| compound | space group | system | theory | remark | highest optical phonon frequency at Γ [cm⁻¹] | experiment |
|---|---|---|---|---|---|---|
| Ga2AlB2N5 | Cm | - | MACE-MPA-0 (machine-learned potential) | without LO-TO splitting | 963 | - |
| TiSn2S4Se2 | P-3m1 | - | rVV10 | without LO-TO splitting | 320 | - |
| Ga₃InN₃As | Cm | - | PET-OMat-S (machine-learned potential) | without LO-TO splitting | 574 | - |
| Zr3S2Se4 | R3 | - | HSE06+D3 | without LO-TO splitting | 313 | - |
| C | Fd-3m | +1.2% uniaxial strain along [111] | DFT (PBEsol) | without LO-TO splitting | 1307 | unstrained C (diamond, Fd-3m): highest zone-centre phonon = 1332.3 cm⁻¹ (triply degenerate, only first-order mode, Raman) |
| MnP-type PdSi | - | -1% biaxial strain in the (001) plane | r2SCAN meta-GGA | without LO-TO splitting | 384 | - |
| SiF4 | I-43m | at 4 GPa | r2SCAN+D3(BJ) | without LO-TO splitting | 985 | - |
| ordered In₀.₅Al₀.₅P | P3m1 | at 4 GPa | r2SCAN meta-GGA | without LO-TO splitting | 442 | - |
| LaCu2B2C | I4/mmm | - | DFT (PBEsol) | without LO-TO splitting | 1332 | - |
| SnHf₃H | Pm3̄m | - | MACE-MPA-0 (machine-learned potential) | without LO-TO splitting | 877 | - |
| SrTiSb | I4/mmm | +0.5% biaxial strain in the (110) plane | r2SCAN meta-GGA | without LO-TO splitting | 218 | - |
| ordered Mg₀.₂Cd₀.₈S₀.₄Se₀.₆ | Imm2 | -1.5% biaxial strain in the (001) plane | DFT (PBEsol) | without LO-TO splitting | 334 | - |